First-principles data

formula	space group	system	theory	remark	result
trigonal Ag2Pt	P-3m1	(10-11) slab, slab thickness = 6.9 Å	r²SCAN	-	density of states within about 0.2 eV of the Fermi energy 0.435 states/eV per atom
Mg3Si2	P43212	(100) surface, 10.4 Å film	r²SCAN	-	density of states within about 0.2 eV of the Fermi energy 0.218 states/eV per atom
tetragonal PdNbTiHf	P4mm	(1 1 0) slab, slab thickness = 6.9 Å	r²SCAN+D3(BJ)-ATM	-	density of states within about 0.2 eV of the Fermi energy 1.286 states/eV per atom
tetragonal Cu4Pt5	I4/mmm	(1 0 0) slab, slab thickness = 8.1 Å	r²SCAN+D3(BJ)-ATM	-	density of states within about 0.2 eV of the Fermi energy 1.031 states/eV per atom
tetragonal ZnPt2MgSr	I-4m2	(1 0 0) slab, slab thickness = 8.3 Å	HSE	-	density of states within about 0.2 eV of the Fermi energy 0.443 states/eV per atom
monoclinic Ge2SbTe4	C2/m	(1 1 0) slab, slab thickness = 7.8 Å	r²SCAN+SOC	-	density of states within about 0.2 eV of the Fermi energy 0.491 states/eV per atom
orthorhombic La2SeSTe4	Amm2	2D sheet, 2-layer stack	r²SCAN	-	density of states within about 0.2 eV of the Fermi energy 0.162 states/eV per atom
orthorhombic In3Mg2Ca3	Immm	-	HSE	-	density of states within about 0.2 eV of the Fermi energy 0.332 states/eV per atom
orthorhombic Ga3PtRu2	Cmmm	(1 0 0) slab, slab thickness = 8.4 Å	GGA-PBEsol	-	density of states within about 0.2 eV of the Fermi energy 0.645 states/eV per atom
tetragonal TiYGe	I4/mmm	(1 0 0) slab, slab thickness = 4.0 Å	GGA-PBEsol	-	density of states within about 0.2 eV of the Fermi energy 1.108 states/eV per atom; electron spin polarization in an energy window around E_F 5.14 %; largest on-site spin moment 0.840 μB
tetragonal Cu3Rh	I4/mmm	(1 0 0) slab, slab thickness = 5.5 Å	HSE	-	density of states within about 0.2 eV of the Fermi energy 0.256 states/eV per atom
orthorhombic Al2Ni	Immm	-	GGA-PBEsol	-	density of states within about 0.2 eV of the Fermi energy 0.273 states/eV per atom; mean Fermi velocity ⟨v_F⟩ 7.533 10⁵ m/s
orthorhombic CrV5	Cmmm	(1 0 0) slab, slab thickness = 10.4 Å	MS-PBEl	-	density of states within about 0.2 eV of the Fermi energy 1.450 states/eV per atom
orthorhombic PdPt2Ta	Pmmn	(1 0 0) slab, slab thickness = 13.6 Å	r²SCAN	-	density of states within about 0.2 eV of the Fermi energy 0.391 states/eV per atom
trigonal Co3RhIr2	P3m1	(11-20) slab, slab thickness = 6.6 Å	HSE	-	density of states within about 0.2 eV of the Fermi energy 0.385 states/eV per atom; electron spin polarization in an energy window around E_F 5.28 %; largest on-site spin moment 2.330 μB
hexagonal dihafnium silicide	P-62m	(10-10) slab, slab thickness = 18.8 Å	v2-sregTM	-	density of states within about 0.2 eV of the Fermi energy 0.645 states/eV per atom
monoclinic Ti2TaHfSe8	Cm	2D sheet, 2-layer stack	HSE12s	-	density of states within about 0.2 eV of the Fermi energy 0.280 states/eV per atom
Pt2Pd	I4/mmm	(110) surface, 7.8 Å film	MS-B86bl	-	density of states within about 0.2 eV of the Fermi energy 1.691 states/eV per atom
orthorhombic Rh3Zr3Hf2	Immm	-	HSE	-	density of states within about 0.2 eV of the Fermi energy 0.715 states/eV per atom
hexagonal GaZnTi	P-6m2	(11-20) slab, slab thickness = 16.7 Å	GGA-PBEsol	-	density of states within about 0.2 eV of the Fermi energy 0.537 states/eV per atom
Y3NiZn2Al3	P-62m	(10-10) surface, 12.0 Å film	optB86b-vdW	doubtful: the k-mesh, or the interpolation on it, may be too coarse	density of states within about 0.2 eV of the Fermi energy 0.762 states/eV per atom
SrCuSn2	-	(001) film, about 9 Å thick	GGA-PBEsol	-	density of states within about 0.2 eV of the Fermi energy 0.493 states/eV per atom
FeCo4	I4/m	(110) surface, 4.4 Å film	HSE	-	density of states within about 0.2 eV of the Fermi energy 0.325 states/eV per atom; electron spin polarization in an energy window around E_F -15.23 %; largest on-site spin moment 3.064 μB
PtSnNb2S8	Pm	sheet, 2 layers	r²SCAN+rVV10	-	density of states within about 0.2 eV of the Fermi energy 0.331 states/eV per atom
UCoSn	P-62m	-	r²SCAN	doubtful	density of states within about 0.2 eV of the Fermi energy 0.718 states/eV per atom; electron spin polarization in an energy window around E_F 68.63 %; largest on-site spin moment 2.283 μB
CaSn2Bi2	R-3m	(10-11) surface, 11.6 Å film	r²SCAN	-	density of states within about 0.2 eV of the Fermi energy 0.417 states/eV per atom
tetragonal Sc2N	I4_1/amd	(0 0 1) slab, slab thickness = 7.1 Å	LDA	-	density of states within about 0.2 eV of the Fermi energy 1.121 states/eV per atom
tetragonal RhCa2N2	I4/mmm	-	LDA	-	density of states within about 0.2 eV of the Fermi energy 0.701 states/eV per atom
copper diselenide	-	(10-10)-oriented slab, around 10 angstroms thick, outermost selenium swapped out for sulfur	r²SCAN	-	density of states within about 0.2 eV of the Fermi energy 0.518 states/eV per atom
tetragonal PtRh3	P4/mmm	(1 1 0) slab, slab thickness = 7.6 Å	TASK	-	density of states within about 0.2 eV of the Fermi energy 1.625 states/eV per atom
monoclinic Cu2Y2O5	C2/m	(1 0 0) slab, slab thickness = 11.5 Å	GGA-PBEsol	-	density of states within about 0.2 eV of the Fermi energy 0.311 states/eV per atom
orthorhombic Ni2TaTe2	Pnma	2D sheet, 1-layer-thick film	rVV10	-	density of states within about 0.2 eV of the Fermi energy 0.527 states/eV per atom